DFT results

Formula; Symmetry; Theory; ΔHf [eV per atom]
orthorhombic Na2CoCrO4; Imma; r2SCAN; -1.89
orthorhombic TiSnSb; Fddd; r2SCAN; -0.29
sulvanite Cu3NbS4; -; r²SCAN+rVV10; -0.69
monoclinic FeAl(PO4)2; C2; r2SCAN; -2.47
tetragonal CsTi2F7; P4/mmm; r²SCAN+U; -3.59
trigonal Cs3Rb4K2As3; P-3m1; r²SCAN+rVV10; -0.45
triclinic Rb3K5Be8O12; P1; r²SCAN+rVV10; -2.33
cubic Rb2ScGaCl6; Fm-3m; r²SCAN+rVV10; -2.10